DFT results

densified amorphous SiO2, one triplet O2 molecule, at one cell's bottleneck, in a ring of 10 Si and 10 O atoms, centred 1.98 Å from the nearest atom of the undisturbed glass, closest contact O to O 2.37 Å, at the transition state by r²SCAN+rVV10 (remark: the glass is a bond-switching model; the search can miss sites where the gas takes an electron or reacts) => Bader charge q_mol of the molecule -0.07 e, retained fraction of the free molecule's spin moment, m/m_free 0.97, internuclear distance of the molecule's bond 1.228 Å, max. atomic displ. (host atoms) 0.55 Å, energy cost of deforming the glass 0.82 eV
amorphous InGaZnO4, O atom (bonded to 2 In and 1 Ga; 3.02 Å from the defect) at interstitial H (charge -1; as a hydroxyl; nearest metals Ga at 2.4 Å, Ga at 2.4 Å, Zn at 2.6 Å, Zn at 3.1 Å and Zn at 3.1 Å) by r2SCAN (remark: not checked against measurements; a learned potential made the glass; metals trap two of the electrons, and in HSE06 such forms are almost never as stable as charge +1; includes a lasting rearrangement of the glass; without the cell's charged background, about 0.2 eV higher per unit of positive charge; with the core hole its sign may differ) => initial-state O 1s core-level binding energy shift relative to the O average in the defect-free film 0.19 eV, defect-induced initial-state shift in the O 1s binding energy of the same atom -0.06 eV